* CaPdGa (No. 14): HSE density of states within about 0.4 eV of the Fermi level 0.310 states/eV per atom
* Mg₄Ta₂Pd₃Ir₃ (No. 123): optPBE-vdW density of states within about 0.4 eV of the Fermi level 0.559 states/eV per atom
* Pd₂AgCu₃ (No. 139), I4/mmm order with 67% unlike pairs: vdW-DF density of states within about 0.4 eV of the Fermi level 0.264 states/eV per atom
* Ti₃VO₈ (No. 21): GGA-PBEsol density of states within about 0.4 eV of the Fermi level 0.321 states/eV per atom, spin polarisation near the Fermi level 80.21 %, largest spin moment on one atom 0.839 μB
* Mg₄ZrTaFe₂Rh₈ (No. 139): GGA-PBEsol (remark: doubtful: the average over energy may be far from the value at the Fermi level itself, and can even change the other way) density of states within about 0.4 eV of the Fermi level 0.474 states/eV per atom, spin polarisation near the Fermi level -43.49 %
* AgGaTe2 (Amm2): r2SCAN-L density of states within about 0.4 eV of the Fermi level 0.271 states/eV per atom
* InAl₅P₃Sb₃ (No. 156), -1.6% biaxial strain in the (0001) plane: r²SCAN density of states within about 0.4 eV of the Fermi level 0.068 states/eV per atom, energy relative to the unstrained cell 5.763 meV/atom, mean in-plane stress, positive in tension -2.249 GPa
* Zr₄NiGa (No. 124), at 3 GPa: DFT-LDA density of states within about 0.4 eV of the Fermi level 1.242 states/eV per atom
* Ta₂V₂CrRh (No. 6): mBEEF density of states within about 0.4 eV of the Fermi level 0.743 states/eV per atom
* Sc₄NiIn₃ (No. 123), spins ferromagnetic: WC density of states within about 0.4 eV of the Fermi level 0.789 states/eV per atom, largest spin moment on one atom 0.000 μB
* VMnPt4Al2 (P4mm), +0.75% shear strain between [100] and [001]: GGA-PBEsol density of states within about 0.4 eV of the Fermi level 0.685 states/eV per atom, largest spin moment on one atom 3.601 μB, energy relative to the unstrained cell 0.224 meV/atom, shear stress 0.679 GPa
* Na₂CuSbS₄ (No. 38): r²SCAN density of states within about 0.4 eV of the Fermi level 0.537 states/eV per atom, energy relative to the I-42m order 132.0 meV/atom